## Fm-3m Co2MnSi(110)/Fd-3m MgAl2O4(110) stack
r2SCAN+rVV10 results
remark: this method failed a lab check: work of separation
interfacial work of separation: 1.49 J m⁻²

## Pb electrode on SiO2
r²SCAN results
remark: a learned potential made the glass
WF_eff: 3.82 eV
electrode work function (WF) after interface cleavage: 3.86 eV
work of adhesion W_ad for rigid separation: 0.042 J m⁻²

## Pm-3m HoRh(100)/Pnma Ba3GeO(010) stack
r2SCAN+rVV10 results
smallest cross-interface atomic separation: 2.06 Å
interface dipole: 1.76 eV

## ZrSe2/WSeS vdW heterojunction
r2SCAN+rVV10 with HSE06 band edges results
CBO (top layer − the bottom layer): -0.897 eV

## Fm-3m PbSe(110)/Pm-3m LaAlO3(110) interface
r2SCAN+rVV10 with HSE06 band edges results
VBO (film − the substrate): 2.58 eV
CBO (film − the substrate): -1.98 eV

## Pm-3n Mo3Ga(110)/R3m BaTiO3(11-20) stack
r2SCAN+rVV10 results
smallest cross-interface atomic separation: 1.90 Å
interface dipole: 0.470 eV

## IrSb (space group P63/mmc)
optB86b-vdW results
volumetric mass density: 13.22 g cm⁻³
energy above the convex hull of competing phases: 116 meV/atom
total density of states (TDOS) at E_F: 0.51 per eV per atom

## Fm-3m Ir(100)/Fm-3m Ba2MgWO6(100) stack
r2SCAN+rVV10 with HSE06 band edges results
remark: this method failed a lab check: a barrier's change between two metals on one substrate
barrier height Φ_Bn: 1.21 eV
barrier height Φ_Bp: 3.08 eV

## P31c Ge3N4(10-10)/P63/mmc WSe2(0001) stack
r2SCAN+rVV10 results
interfacial work of separation: 0.547 J m⁻²
smallest cross-interface atomic separation: 2.55 Å
interface dipole: 1.19 eV

## Cmcm TaB(010)/P-421m AgYTe2(001) stack
r2SCAN+rVV10 with HSE06 band edges results
remark: this method failed a lab check: a barrier's change between two metals on one substrate
barrier height Φ_Bn: 0.291 eV
barrier height Φ_Bp: 1.15 eV

## Cc Cu2SiS3(010)/Fm-3m K2O(110) stack
r2SCAN+rVV10 results
interfacial work of separation: 1.56 J m⁻²
smallest cross-interface atomic separation: 1.59 Å
interface dipole: 2.57 eV

## Fm-3m Ag(100)/Pm-3m UO3(100) stack
r2SCAN+rVV10 with HSE06 band edges results
remark: this method failed a lab check: a barrier's change between two metals on one substrate
barrier height Φ_Bn: 0.338 eV
barrier height Φ_Bp: 2.00 eV

## P212121 BaSiO3(001)/F-43m InP(110) interface
r2SCAN+rVV10 with HSE06 band edges results
VBO (film − the substrate): -2.35 eV
CBO (film − the substrate): 2.73 eV

## In0.125Ga0.875As/In0.5Ga0.5As heterostructure, pseudomorphic on In0.125Ga0.875As(001)
HSE06 with spin–orbit coupling results
CBO (second layer − the first layer): -0.177 eV
VBO (first layer − the second layer): -0.122 eV
calculated band gap of the first layer: 1.05 eV
calculated band gap of the second layer: 0.753 eV

## P-6m2 WC(10-10) on F-43m NiMnSb(100)
r2SCAN+rVV10 results
interfacial work of separation: 3.84 J m⁻²
smallest cross-interface atomic separation: 2.00 Å
contact potential difference V_CPD: 1.50 eV

## P63mc BeO(11-20)/P213 RuSi(110) stack
r2SCAN+rVV10 results
interfacial work of separation: 0.658 J m⁻²
smallest cross-interface atomic separation: 1.78 Å
interface dipole: -1.81 eV